{"formula": "MoTiSi2", "sg": "Pmm2, orthorhombic", "case": "(001) biaxial strain, ε = +1.5%", "xc": "r²SCAN", "average DOS within approximately ±0.2 eV of the Fermi level [states/eV per atom]": 0.401, "mean Fermi velocity ⟨v_F⟩ [10⁵ m/s]": 5.872, "strain energy [meV/atom]": 6.204, "mean in-plane stress σ_∥ (positive = tensile) [GPa]": 4.768}
{"formula": "potassium tetrafluoroargentate(II) (K2AgF4)", "sg": "Cmmm, orthorhombic", "xc": "PBE", "remark": "doubtful: the average over energy may be far from the value at the Fermi level itself, and can even change the other way", "average DOS within approximately ±0.2 eV of the Fermi level [states/eV per atom]": 0.723}
{"formula": "tetrairon mononitride (Fe4N)", "sg": "Pm-3m, cubic", "case": "+1% [001] uniaxial strain, lateral dimensions fixed", "xc": "PBE", "average DOS within approximately ±0.2 eV of the Fermi level [states/eV per atom]": 0.866, "spin polarization near the Fermi level [%]": -67.49, "largest single-site spin moment (m_max) [μ_B]": 2.946, "measured": "unstrained Fe4N (γ' antiperovskite, Pm-3m): ordered moment = 2.01 μB (for Fe, face-centre site Fe II)"}
{"formula": "RhMo", "sg": "R-3m, rhombohedral", "case": "(0001) biaxial strain, ε = -1%", "xc": "WC", "average DOS within approximately ±0.2 eV of the Fermi level [states/eV per atom]": 0.891, "mean Fermi velocity ⟨v_F⟩ [10⁵ m/s]": 6.100}
{"formula": "SnGe2", "sg": "Pnnm, orthorhombic", "xc": "r²SCAN", "average DOS within approximately ±0.2 eV of the Fermi level [states/eV per atom]": 0.351}
{"formula": "TiMoN2", "sg": "P-6m2", "case": "+2.4% uniaxial strain along [1-100]", "xc": "LAK", "average DOS within approximately ±0.2 eV of the Fermi level [states/eV per atom]": 0.580, "mean Fermi velocity ⟨v_F⟩ [10⁵ m/s]": 2.575}
{"formula": "Ti3HfSi2Ge2", "sg": "Pm, monoclinic", "xc": "PBEsol", "average DOS within approximately ±0.2 eV of the Fermi level [states/eV per atom]": 0.298}
{"formula": "ordered NiGe0.5Si0.5", "sg": "P2_1/m, monoclinic", "case": "at 7.5 GPa", "xc": "PW91", "average DOS within approximately ±0.2 eV of the Fermi level [states/eV per atom]": 0.294}
{"formula": "Nb2Ta2HfN5", "sg": "I4mm, tetragonal", "case": "(001) biaxial strain, ε = -0.8%", "xc": "PBEsol", "remark": "doubtful", "average DOS within approximately ±0.2 eV of the Fermi level [states/eV per atom]": 0.340, "strain energy [meV/atom]": 3.725}
{"formula": "Au", "sg": "Fm-3m", "case": "+0.8% uniaxial strain along [001]", "xc": "PBEsol", "average DOS within approximately ±0.2 eV of the Fermi level [states/eV per atom]": 0.285, "mean Fermi velocity ⟨v_F⟩ [10⁵ m/s]": 13.36, "strain energy [meV/atom]": 0.116, "tension-positive uniaxial stress [GPa]": 0.277}
{"formula": "TaBaS3", "sg": "P6_3/mmc, hexagonal", "case": "constrained to the BaVS3 lattice", "xc": "PBEsol", "average DOS within approximately ±0.2 eV of the Fermi level [states/eV per atom]": 0.283}
{"formula": "YTi2Si2Sb", "sg": "P4mm", "case": "at 2 GPa", "xc": "LDA", "average DOS within approximately ±0.2 eV of the Fermi level [states/eV per atom]": 0.861}
{"formula": "ZrMn2", "sg": "Fd-3m", "case": "on the lattice of ZrZn2", "xc": "PBE", "average DOS within approximately ±0.2 eV of the Fermi level [states/eV per atom]": 1.164, "spin polarization near the Fermi level [%]": 51.83, "largest single-site spin moment (m_max) [μ_B]": 1.561}
{"formula": "Ti2Hf2CN3", "sg": "R3m, rhombohedral", "xc": "rVV10", "average DOS within approximately ±0.2 eV of the Fermi level [states/eV per atom]": 0.367}
{"formula": "HfZr", "sg": "P-6m2", "xc": "PBEsol", "average DOS within approximately ±0.2 eV of the Fermi level [states/eV per atom]": 0.908, "mean Fermi velocity ⟨v_F⟩ [10⁵ m/s]": 3.290}
{"formula": "TiHfSe2Te2", "sg": "P3m1, trigonal", "xc": "r²SCAN", "remark": "doubtful", "average DOS within approximately ±0.2 eV of the Fermi level [states/eV per atom]": 0.210}
{"formula": "ordered PtSi0.5Ge0.5", "sg": "Pmc2_1, orthorhombic", "case": "(001) biaxial strain, ε = +0.5%", "xc": "PBE", "average DOS within approximately ±0.2 eV of the Fermi level [states/eV per atom]": 0.249, "strain energy [meV/atom]": 0.486, "mean in-plane stress σ_∥ (positive = tensile) [GPa]": 1.121}
{"formula": "tetragonal barium iron arsenide", "xc": "PBEsol", "average DOS within approximately ±0.2 eV of the Fermi level [states/eV per atom]": 0.693}
{"formula": "TaHf2Se6", "sg": "P-3m1, trigonal", "case": "+6.75% shear deformation between [11-20] and [1-100]", "xc": "optB88-vdW", "average DOS within approximately ±0.2 eV of the Fermi level [states/eV per atom]": 0.282}
{"formula": "L11 NiCu", "sg": "R-3m", "case": "-2.4% uniaxial strain along [1-100], other dimensions held", "xc": "rev-vdW-DF2", "average DOS within approximately ±0.2 eV of the Fermi level [states/eV per atom]": 0.754, "mean Fermi velocity ⟨v_F⟩ [10⁵ m/s]": 3.856}
{"formula": "Co4Cu", "sg": "Cm", "xc": "PBEsol", "average DOS within approximately ±0.2 eV of the Fermi level [states/eV per atom]": 0.997, "spin polarization near the Fermi level [%]": -66.44, "largest single-site spin moment (m_max) [μ_B]": 1.566}
{"formula": "L12 SnMg3", "xc": "revPBE", "average DOS within approximately ±0.2 eV of the Fermi level [states/eV per atom]": 0.412}
{"formula": "beta-WB", "sg": "Cmcm", "case": "at 10 GPa", "xc": "PBEsol", "average DOS within approximately ±0.2 eV of the Fermi level [states/eV per atom]": 0.387, "mean Fermi velocity ⟨v_F⟩ [10⁵ m/s]": 6.856}
{"formula": "Nb2TaZrN4", "sg": "P3m1, trigonal", "case": "(0001) biaxial strain, ε = -1.2%", "xc": "r²SCAN", "average DOS within approximately ±0.2 eV of the Fermi level [states/eV per atom]": 0.201, "strain energy [meV/atom]": 7.631, "mean in-plane stress σ_∥ (positive = tensile) [GPa]": -9.156}
{"formula": "Be3GaPBi2", "sg": "P-6m2, hexagonal", "case": "constrained to the Be3InPBi2 lattice", "xc": "PBE", "average DOS within approximately ±0.2 eV of the Fermi level [states/eV per atom]": 0.377}
{"formula": "Au2AgGe", "sg": "P-6m2", "xc": "r²SCAN", "average DOS within approximately ±0.2 eV of the Fermi level [states/eV per atom]": 0.422, "mean Fermi velocity ⟨v_F⟩ [10⁵ m/s]": 8.710}
{"formula": "TiSnN2", "sg": "R-3m, rhombohedral", "xc": "PBEsol", "average DOS within approximately ±0.2 eV of the Fermi level [states/eV per atom]": 0.175, "mean Fermi velocity ⟨v_F⟩ [10⁵ m/s]": 2.875}
{"formula": "TiWO4", "sg": "Cmmm", "case": "+1.2% biaxial strain in the (001) plane", "xc": "revPBE", "average DOS within approximately ±0.2 eV of the Fermi level [states/eV per atom]": 0.629}
{"formula": "Al2CuRh", "sg": "Fm-3m, cubic", "case": "+3.38% shear deformation between [001] and [110]", "xc": "revPBE", "average DOS within approximately ±0.2 eV of the Fermi level [states/eV per atom]": 0.360, "mean Fermi velocity ⟨v_F⟩ [10⁵ m/s]": 8.340}
{"formula": "fcc zirconium", "xc": "PBEsol", "average DOS within approximately ±0.2 eV of the Fermi level [states/eV per atom]": 1.429, "mean Fermi velocity ⟨v_F⟩ [10⁵ m/s]": 5.076}
{"formula": "TiBiO3", "sg": "Pm-3m, cubic", "case": "at 6 GPa", "xc": "PBE", "average DOS within approximately ±0.2 eV of the Fermi level [states/eV per atom]": 0.463}
{"formula": "tetragonal BaNi2As2", "sg": "I4/mmm", "xc": "r²SCAN", "average DOS within approximately ±0.2 eV of the Fermi level [states/eV per atom]": 0.725}